Calculations on gaseous NF (name: nitrogen monofluoride) with ωB97M-V//ωB97X-D3(BJ) (remark: not checked against measurements) yield a vertical IP of 12.67 eV, an AIE of 12.19 eV, an electron affinity (adiabatic) of 0.25 eV and an anion VDE of 0.65 eV.

With r²SCAN-D4//ωB97X-D3(BJ), we obtain for gaseous ZrCl4(PMe3) (name: tetrachloro(trimethylphosphine)zirconium) (remark: not checked against measurements) a vertical IP of 8.94 eV, an AIE of 8.17 eV, an EA_vert of 0.74 eV, an electron affinity (adiabatic) of 1.22 eV and an anion VDE of 1.53 eV.

Calculations on gaseous W(CO)4(CNMe) (name: tetracarbonyl(methyl isocyanide)tungsten) with r²SCAN-D4//ωB97X-D3(BJ) (remark: not checked against measurements) yield a vertical IP of 7.64 eV, an AIE of 7.61 eV, an EA_vert of 1.50 eV, an electron affinity (adiabatic) of 1.94 eV and an anion VDE of 2.25 eV.

Calculations on gaseous BMe(OMe)2 (name: dimethoxy(methyl)borane) with B2GP-PLYP-D3(BJ)//ωB97X-D3(BJ) (remark: not checked against measurements) yield a vertical IP of 10.60 eV and an AIE of 10.01 eV.

Calculations on gaseous BiF (name: bismuth monofluoride) with B2GP-PLYP-D3(BJ)//ωB97X-D3(BJ) (remark: not checked against measurements) yield a vertical IP of 8.35 eV, an AIE of 8.34 eV, an EA_vert of 1.21 eV, an electron affinity (adiabatic) of 1.36 eV and an anion VDE of 1.36 eV.

With PBE0-D3(BJ)//ωB97X-D3(BJ), we obtain for gaseous Nb(vinyl)Cl4 (name: tetrachloro(vinyl)niobium) (remark: not checked against measurements) a vertical IP of 9.99 eV, an adiabatic ionization energy (rearranged cation) of 8.30 eV, an EA_vert of 2.42 eV, an electron affinity (adiabatic) of 2.79 eV and an anion VDE of 3.03 eV.

Calculations on gaseous C2F2 (name: difluoroacetylene) with r²SCAN-D4//ωB97X-D3(BJ) (remark: this method's mean absolute error is over its lab check's limit) yield a vertical IP of 10.99 eV and an electron affinity (adiabatic) of 0.86 eV.

With ωB97M-V//ωB97X-D3(BJ), we obtain for gaseous Mo(OMe)4 (name: tetramethoxomolybdenum) (remark: not checked against measurements; far from the other functionals; a ground state's spin is unsure) a vertical IP of 6.77 eV.

With PBE0-D3(BJ)//ωB97X-D3(BJ), we obtain for gaseous GaMe(SH) (name: methyl(sulfanyl)gallium) (remark: not checked against measurements) a vertical IP of 7.65 eV, an AIE of 6.62 eV, an EA_vert of 1.08 eV, an electron affinity (adiabatic) of 1.57 eV and an anion VDE of 1.90 eV.

With r²SCAN-D4//ωB97X-D3(BJ), we obtain for gaseous SnCl2(OtBu) (name: (tert-butoxo)dichlorotin) (remark: not checked against measurements) a vertical IP of 8.73 eV, an EA_vert of 2.73 eV, an electron affinity (adiabatic) of 3.59 eV and an anion VDE of 4.10 eV.

Calculations on gaseous RuH(PF3)2 (name: hydridobis(trifluorophosphine)ruthenium) with PBE0-D3(BJ)//ωB97X-D3(BJ) (remark: not checked against measurements) yield a vertical IP of 7.76 eV, an AIE of 7.13 eV, an EA_vert of 1.39 eV, an electron affinity (adiabatic) of 2.14 eV and an anion VDE of 2.85 eV.

With r²SCAN-D4//ωB97X-D3(BJ), we obtain for gaseous SiMe2(NMe2) (name: (dimethylamido)dimethylsilicon) (remark: not checked against measurements) a vertical IP of 6.41 eV, an AIE of 5.52 eV, an EA_vert of 0.05 eV, an electron affinity (adiabatic) of 0.66 eV and an anion VDE of 1.43 eV.

Calculations on gaseous NOI (name: iodooxonitrogen) with r²SCAN-D4//ωB97X-D3(BJ) (remark: not checked against measurements) yield a vertical IP of 9.60 eV, an AIE of 9.25 eV, an EA_vert of 1.59 eV and an AEA to a weakly bound anionic complex of fragments of 2.28 eV.

Calculations on gaseous IrO(OH) (name: hydroxooxoiridium) with ωB97M-V//ωB97X-D3(BJ) (remark: not checked against measurements) yield a vertical IP of 9.71 eV, an AIE of 9.67 eV, an EA_vert of 1.34 eV and an electron affinity (adiabatic) of 1.96 eV.

Calculations on gaseous P(vinyl) (name: vinylphosphorus) with r²SCAN-D4//ωB97X-D3(BJ) (remark: not checked against measurements) yield a vertical IP of 9.39 eV, an adiabatic ionization energy (rearranged cation) of 8.76 eV, an adiabatic electron affinity (AEA) for forming the rearranged anion of 0.93 eV and a vertical detachment energy of the rearranged anion of 1.09 eV.

Calculations on gaseous La(SiH3)Cl2 (name: dichloro(silyl)lanthanum) with PBE0-D3(BJ)//ωB97X-D3(BJ) (remark: not checked against measurements) yield a vertical IP of 8.37 eV, an AIE of 7.53 eV, an EA_vert of 1.44 eV, an electron affinity (adiabatic) of 1.58 eV and an anion VDE of 1.70 eV.